gas-phase electron-impact dissociative ionization RuH + e⁻ → Ru⁺ + H + 2e⁻
functional: CCSD(T)//ωB97X-D3(BJ)
remark: not checked against measurements; includes a large, rough spin-orbit shift; an atom's spin-orbit lowering may be too small
thermochemical onset at 0 K: 9.84 eV

Ge:B (Fd-3m, [B] = 3.4×10²⁰ cm⁻³, 0.781% of Ge sites), periodic array of neutral dopants, at the undoped r2SCAN lattice, site symmetry -43m
functional: r2SCAN meta-GGA
remark: not checked against measurements
mean bond distance between the boron atom and its first neighbours: 2.162 Å
off-site displacement of the boron atom: 0.00 Å
mean radius R_1 of the replaced atom's first coordination shell in the dopant-free host: 2.458 Å

tetragonal P42/nmc phase of Hf₀.₅Zr₀.₅O₂ with Al on 6.25% of the cation sublattice, 1.56% of O sites vacant for charge compensation and a further 3.12% vacant without compensation, stress-free, one quasi-random Hf15Zr15Al2O61 cell
functional: r²SCAN+rVV10
effective coordination number of Al: 4.0
average length of bonds to Al: 1.822 Å
effective coordination number of Hf: 6.4
average length of bonds to Hf: 2.125 Å
effective coordination number of Zr: 6.2
average length of bonds to Zr: 2.150 Å

Y on N's site in free-standing monolayer h-BN
functional: r²SCAN+rVV10
remark: the electrons may not be bound; the same atoms are lower as another defect; such values missed their lab check
transition level ε(0/-) measured from the VBM: 4.07 eV
Fermi-level position of the 0/-1 charge-state transition, with the vacuum level as zero: -1.97 eV

amorphous silicon nitride with excess silicon and 13 at.% incorporated H (SiN:H, simulated as Si₅₂N₅₆H₁₆), reaction Si-Si + H2O → Si-OH + H-Si of one molecule with one Si-Si bond, at one 2.5 Å bond picked as typical, with the attacked Si bonded to 3 N and 1 Si, and the leaving Si to 3 N and 1 Si at angles of 81°, 109° and 133° to the bond
functional: r²SCAN on r²SCAN+rVV10 geometries
remark: the same calculation in r2SCAN+rVV10 missed its lab check on reaction energies; the glass is a bond-switching model; the attacked bond doesn't fully break
reaction energy ΔE referenced to the isolated molecule and the bare glass, negative if favorable: -0.26 eV

reaction Al(dmap)(CH3)2* → Al(dmap)(CH3)* + CH3* on Cu(111), dmap: 1-dimethylamino-2-propoxide
functional: optB88-vdW//rev-vdW-DF2
remark: the same calculation in rev-vdW-DF2 missed its lab check
energy barrier for the surface reaction from the adsorbed initial state: 0.65 eV
transition-state energy relative to the gas-phase reactant: -0.49 eV

β-Si3N4(0001) with 6.0 NH2 and 6.0 NH per nm², band of the scissor of CH2 bonded to two C (one mode per cell) at the reacting site after the step N-H* + Si(nPr)Cl3 → N-Si(nPr)Cl2* + HCl, 1.5 nm² cell
functional: rev-vdW-DF2
remark: such values missed their lab check in r2SCAN+rVV10; the product may have lower forms
harmonic frequency ω: 1427 1/cm

In at the (10-11)[1-210] symmetric tilt grain boundary in hcp Ru, most stable site, one solute atom per 0.66 nm²
functional: r2SCAN meta-GGA
closest In-Ru separation at the solute atom: 2.67 Å
q_Bader of the In solute: 0.60 e
Voronoi cell volume of the In solute: 15.2 Å^3